transition-state theory on HSE06-D3(BJ)//r2SCAN+rVV10 gives NH3 adsorbed on a full inhibitor layer of bis(dimethylamino)dimethylsilane (bound by SiMe2(NMe2)2 + H* → SiC4H12N* + C2H7N; 2.1 per nm²) on amorphous SiO$_2$ with 4.1 OH per 100 Å² of surface (1.45 nm² cell, gas at 10 Pa) (remark: r2SCAN+rVV10 missed its lab check on layers' densities and losses; one patch of a glass that a learned potential made; the slab has a lower form) a log10 of the equilibrium fractional coverage by the intact molecule at 250 °C, ignoring reactions of -8.6.
r2SCAN+rVV10 predicts that AlN (wurtzite), Sc content 25% of all cation sites, Sc in alternate (0001) layers only (stress-free, Al36Sc12N48 cell, lowest unconstrained path found for polarization reversal in 48 formula units) (remark: not checked against measurements) has a transition-state energy for polarization switching, relative to the initial polar state of 77.6 meV per formula unit.
RPBE//rev-vdW-DF2 gives the reaction Ti(N(CH3)2)2Cl2* + H* → Ti(N(CH3)2)Cl2* + HN(CH3)2* on N/Ti-terminated TiN(100) (remark: the saddle is only one stage's, and another may be higher; DFT didn't follow the whole path) an E$_{act}$ vs. separately adsorbed reactants of 1.07 eV.
PBE0-D4//rev-vdW-DF2 predicts that solid Al(C12H22N3)(Me)2 (C12H22N3 has SMILES CN(C)Cc1ccc(CNC(C)(C)C)[n-]1) (molecular crystal, space group P21/c, 4 formula units per primitive cell) (remark: the same calculation in rev-vdW-DF2 missed its lab check on differences between like compounds) has a static-lattice sublimation energy of 114.1 kJ mol⁻¹, a molar enthalpy of sublimation at T = 298 K, taken as the electronic sublimation energy minus 2RT of 109.2 kJ mol⁻¹ and a dispersion component (D4) of the static energy of sublimation of 110.4 kJ mol⁻¹.
HSE06 on r2SCAN+rVV10 geometries gives wurtzite GaN with B on 4.17% of the cation sites ((0001) film at -2% biaxial strain, one quasi-random Ga46B2N48 cell, uniform polarization reversal through the layered hexagonal structure) (remark: not checked against measurements) a transition-state energy for polarization switching, relative to the initial polar state of 615.9 meV per formula unit.
rev-vdW-DF2 gives an α-In$_2$Se$_3$ vdW bilayer stacked AbBcA BaCcB with fourfold coordination in the two outer cation planes (at +4% biaxial strain, sites lettered from the bottom, anions in capitals) (remark: not checked against measurements; rough, as the gap is nearly or fully closed; sensitive to the choice of valence shells) an interlayer spacing d (between the facing atomic planes) of 2.799 Å.
optB88-vdW//PBE0-D3(BJ) gives the gas-phase reaction Al(CH3)2Cl → Al(CH3)2 + Cl (remark: not checked against measurements) an enthalpy of reaction at 298 K of 493.0 kJ mol⁻¹.
r2SCAN+rVV10 predicts that a fully strained (unrelaxed in-plane) epitaxial Pt layer on W(110) (2 monolayers) has a work function of 5.75 eV, a min. distance, first deposited layer to substrate tungsten atoms of 2.68 Å, a first-layer Bader charge per atom of -0.35 e, a size of the outermost atomic layer's Hirshfeld spin moment, per atom of 0.00 μ_B and a d-band center of the top layer relative to the Fermi level of -2.02 eV.